{"formula": "a-InGaZnO4 at a low density of 4.75 g/cm³", "case": "O atom (bonded to 3 Ga at 1.87 to 1.96 Å), sample 7, generated by quenching, no defect introduced", "xc": "HSE06 on r2SCAN geometries", "remark": "such values missed their lab check; a learned potential made the glass", "¹⁷O quadrupolar coupling constant C_Q [MHz]": 5.30}